First-principles data

Task: estimate the transition-state theory on HSE06-D3(BJ)//r2SCAN+rVV10 result for the reaction F* + HfCp(NMe2)3 → NMe2* + Hf(C5H5)F(NMe2)2 (HfCp(NMe2)3 = (cyclopentadienyl)tris(dimethylamido)hafnium) on amorphous SiO2 surface with 4.1 F atoms per nm² (in-plane cell area 1.45 nm², pressure of the gas 10 Pa) (remark: r2SCAN+rVV10 missed its lab check on sticking probabilities; a higher saddle may lie on the way; a lower path may exist; one patch of a glass that a learned potential made; the slab has a lower form).
Answer: log10 of the net rate per site in s⁻¹, ignoring competing reactions (150 °C) 4.0, log10 of the net rate per site in s⁻¹, ignoring competing reactions (250 °C) 3.0, log10 of the net rate per site in s⁻¹, ignoring competing reactions (350 °C) 1.8 and log10 of the net rate per site in s⁻¹, ignoring competing reactions (450 °C) 1.0